Calculated properties

Calculations on monoclinic Ge3O4 (P21/c, No. 14) (+0.75% strain applied along the [001] axis) with r²SCAN+rVV10 yield a distance from germanium to the furthest atom in its first coordination sphere of 1.931 Å and an average transverse strain of -0.294 %.
Calculations on monoclinic Nb3CN2 (Cm, No. 8) with PBEsol yield a polycrystalline longitudinal elastic wave velocity vl of 8.420 km s⁻¹, a transverse sound velocity vt of the polycrystalline aggregate of 4.870 km s⁻¹ and a Debye temperature from elastic constants of 727.2 K.
With AM05, we obtain for InN (sheared by +1.8% between the [1-100] and [11-20] axes) a computed bandgap of 0.00 eV. Experiment gives unstrained InN (P63mc) a band gap of 0.7 eV (approximate).
Calculations on Mg4Pt3AuGa2 (C2) with OFR2 yield a V/N of 17.4 Å^3/atom.